Calculations on an In atom (neighbours O at 2.11, 2.15, 2.25 and 2.31 Å; H at 1.80 Å; nearest metal Zn at 3.06 Å; 1.8 Å from the defect) at an O vacancy holding one H (charge -1; as H on metal; the missing O was bonded to 2 In and 1 Zn; nearest metals In at 1.9 Å, Zn at 2.1 Å, In at 2.2 Å, In at 3.2 Å and Zn at 3.6 Å) in a-InZnO (In:Zn = 1:1) with r2SCAN (remark: such values missed their lab check, which had only other elements; a learned potential made the glass; the structure isn't a minimum in HSE06; it may ionize in a larger cell; metals trap two of the electrons, and in HSE06 such forms are almost never as stable as charge +1) yield a quadrupole coupling C_Q of ¹¹⁵In of 247 MHz and a field-gradient asymmetry η of 0.86.
Calculations on gaseous BH2(NH2) (name: aminoborane) with ωB97M-V//ωB97X-D3(BJ) yield a vertical ionization energy of 11.37 eV.
Calculations on C on O's site next to C on O's site in HfZrO4 (Pc) (polar orthorhombic phase, Hf and Zr in alternate (001) planes, charge +2, on the O site with 2 Hf at 2.04 to 2.13 Å and 1 Zr at 2.17 Å and the O site with 2 Hf at 2.04 to 2.14 Å and 1 Zr at 2.17 Å) with r2SCAN (remark: such values missed their lab check) yield an initial-state O 1s binding-energy shift from the perfect crystal (one atom 5.2 Å from the defect's centre) of 0.47 eV.
Calculations on the Se + Re system (two neutral atoms in free space) (lowest-energy electronic state found) with scalar-relativistic r2SCAN yield a highest occupied orbital energy (0.35 Å apart) of -2.92 eV, a highest occupied orbital energy (0.4 Å apart) of -3.67 eV, a highest occupied orbital energy (0.45 Å apart) of -4.05 eV, a highest occupied orbital energy (0.5 Å apart) of -3.48 eV, a highest occupied orbital energy (0.6 Å apart) of -3.11 eV and a highest occupied orbital energy (0.7 Å apart) of -3.25 eV.
With RPBE on r2SCAN+rVV10 geometries, we obtain for one Ti atom on free-standing monolayer 1H-WSe2 with two neighbouring Se vacancies in the upper face (remark: the same calculation in r2SCAN+rVV10 missed its lab check; the top is a crossing of two electronic states) an energy relative to the free atom (at the transition state for passing through) of -1.30 eV and an energy relative to an adatom on the pristine sheet (at the transition state for passing through) of -0.12 eV.
With ωB97M-V/SMD//B3LYP-D4, we obtain for the aqueous cleavage of the Si-O bond of SiF3-OB(OH)2 (a cluster model of borosilicate glass) by F⁻ (3 further explicit waters, etchant at 1 mol/L, associative path) (remark: this method missed its lab check) an electronic energy of the fourth transition state relative to the separated reactants (Si-O breaks) of -99.1 kJ/mol and an electronic energy of the product complex relative to the separated reactants of -117.2 kJ/mol.
Calculations on the reaction Zr(N(CH3)2)2* + H* → Zr(N(CH3)2)* + HN(CH3)2* on Si-terminated ZrSi2(021) (axes c < a < b) with optB88-vdW//rev-vdW-DF2 (remark: this method puts whole depositions too far uphill) yield a reaction energy (each species adsorbed separately) of 0.54 eV.
Calculations on gaseous SiH2F (name: fluorosilyl radical) with PBE0-D3(BJ)//ωB97X-D3(BJ) (remark: not checked against measurements) yield a vertical ionization energy of 9.21 eV, a vertical electron affinity of 0.81 eV and an anion vertical detachment energy of 1.89 eV.
Calculations on antipolar orthorhombic (Pbca) Hf0.5Zr0.5O2 with C on 6.25% of the cation sites (stress-free, one quasi-random Hf15Zr15C2O64 cell) with r2SCAN+rVV10 (remark: not checked against measurements) yield a shortest edge of the pseudocubic cell of 5.026 Å, a middle edge of the pseudocubic cell of 5.074 Å and a longest edge of the pseudocubic cell of 5.228 Å.
Calculations on La₃Ge₃Cl₂ (C2/m) (r²SCAN geometry, b < c < a setting) with r2SCAN + Boltzmann transport with a constant mean free path (remark: this method missed its lab check; without dispersion, so weakly bound layers or chains may lie too far apart; the mean Hall coefficient's sign depends on the scattering that is assumed; so anisotropic that a polycrystal's value can lie far from the mean) yield an ordinary weak-field Hall coefficient at 295 K (negative if electron-like) (averaged over directions) of 5.40 ×10⁻¹⁰ m³/C.
With RPBE//rev-vdW-DF2, we obtain for the reaction AlH(dmap)* → Al(dmap)* + H* on Al/Ni-terminated NiAl(110) (dmap: 1-dimethylamino-2-propoxide) (remark: this method puts whole depositions too far uphill) a reaction energy (each species adsorbed separately) of -0.28 eV.
With r2SCAN, we obtain for an O atom (bonded to 3 In; 3.38 Å from the defect) at an O vacancy (charge 0; the missing O was bonded to 2 In and 1 Ga; nearest metals In at 2.2 Å, In at 2.3 Å, Ga at 2.9 Å, In at 3.0 Å and Zn at 3.4 Å) in non-crystalline In–Ga–Zn oxide with [In]:[Ga]:[Zn] = 2:3:1 (remark: such values missed their lab check; a learned potential made the glass; it may ionize in a larger cell; the sign means little, as η is near 1) a quadrupole coupling C_Q of ¹⁷O of -4.22 MHz and a field-gradient asymmetry η of 0.95.
Calculations on an additional N atom in a-Ru₅₀Ta₅₀ (in one cell, at the most stable site, with nearby atoms Ta 2.04, Ta 2.06, Ru 2.09, Ta 2.09, Ta 2.17 Å away, without zero-point energy) with r2SCAN (remark: not checked against measurements; a learned potential made the glass) yield a solution energy at the most stable site (per atom, from N2 gas) of -2.03 eV.
With r2SCAN, we obtain for an unsupported 0.62-nm-thick nanosheet with (111) faces, made of Cu (Fm3̄m) (slab of 3 atomic layers, ordered H adlayer (9 atoms/nm²) on the top surface, 300 K, transport along [101̄]) (remark: not checked against measurements) a ballistic conductance per width (Fermi level shifted by -0.2 eV) of 6.21 G₀/nm, a ballistic conductance per width (Fermi level shifted by -0.1 eV) of 5.66 G₀/nm, a ballistic conductance per width (Fermi level shifted by +0.1 eV) of 5.15 G₀/nm and a ballistic conductance per width (Fermi level shifted by +0.2 eV) of 5.79 G₀/nm.
With LDA, we obtain for GaN in the wurtzite structure ((0001) film, 0% biaxial strain, homogeneous polarization switching via the h-BN-like structure) a spontaneous polarization (half the charge switched along c) of 136.6 μC/cm².
Calculations on the reaction Mo(OH)* → Mo* + OH* on Si-terminated hexagonal MoSi2(10-11) with rev-vdW-DF2 (remark: this method missed its lab check; the saddle has no imaginary mode on a rigid slab) yield an activation barrier from the adsorbed reactant of 0.72 eV.